First-principles data

the fcc Cu(111) / 7.5 S atoms per nm² / fcc Cu(111) junction, listed from the bottom up, close-packed rows parallel, the two leads twinned by RPBE (remark: the same calculation in r2SCAN missed its lab check; an idealized interface; the parted faces rebuild; a lower structure may exist) -> work of separation (at the weakest cut) 0.44 J/m²
Σ29 (520)[001] symmetric tilt grain boundary in bcc Mo by RPBE (remark: not checked against measurements) -> work of separation 3.94 J/m²
Σ29 (730)[001] symmetric tilt grain boundary in bcc W by DFT (r2SCAN) (remark: not checked against measurements) -> work of separation 5.18 J/m²